Simulation summary

We ran HSE06 on a Sc-on-Cd substitution in chalcopyrite cadmium germanium diarsenide in I-42d (1 out of 10) (remark: doubtful: it includes the strain energy of another functional's geometry) and found that its substitution energy is -0.73 eV.

When the (100) facet of CaTiF<sub>6</sub> (calcium fluorotitanate) in C2/m (12.3 Å thick layer) is calculated with HSE06, the electron affinity is 4.01 eV.